{"formula": "FeCo3", "sg": "Pm-3m", "xc": "DFT-HSE06", "density of states within about 0.4 eV of the Fermi level [states/eV per atom]": 0.426, "spin polarisation near the Fermi level [%]": -46.10, "largest spin moment on one atom [μB]": 3.220}
{"formula": "BaMg6Zn4", "sg": "P-6m2", "case": "neutral Mg-on-Zn antisite (8-fold site), 33-atom cell", "xc": "DFT-r2SCAN", "density of states within about 0.4 eV of the Fermi level [states/eV per atom]": 0.388}
{"formula": "Sr2Ag4ZnSn3", "sg": "P-4m2", "xc": "vdW-DF3-opt2", "density of states within about 0.4 eV of the Fermi level [states/eV per atom]": 0.458}
{"formula": "Ni2Ge", "sg": "P-62m", "case": "neutral V_Ge center (site 1 of 2), 27-atom supercell", "xc": "HSE12s", "density of states within about 0.4 eV of the Fermi level [states/eV per atom]": 0.390}
{"formula": "TaRh", "sg": "P4/nmm", "case": "Hf_Ta center, substituted fraction x = 1/16", "xc": "r2SCAN+SOC", "density of states within about 0.4 eV of the Fermi level [states/eV per atom]": 0.841}
{"formula": "Mg13Ag2", "sg": "P-1", "case": "Au substituting for Ag, 1 in 6", "xc": "mBEEF", "density of states within about 0.4 eV of the Fermi level [states/eV per atom]": 0.333}
{"formula": "Pd2Si", "sg": "Fm-3m", "case": "As_Si center, substituted fraction x = 1/8", "xc": "optB88-vdW", "density of states within about 0.4 eV of the Fermi level [states/eV per atom]": 0.497}
{"formula": "Ag2Pd4Al", "sg": "P1", "xc": "revTPSS", "density of states within about 0.4 eV of the Fermi level [states/eV per atom]": 0.443}